Computed values

We ran PBEsol on diffusion of the substitutional Ti–V_Ru complex along the [1-10]-axis Σ3 (111) symmetric tilt grain boundary of RuAl (CsCl type) (remark: not checked against measurements; the defect's lowest form includes an antisite, and might come apart; not relaxed in its magnetic state) and found that its E_segr vs the same defect in bulk RuAl (<0 = bound) is -1.32 eV.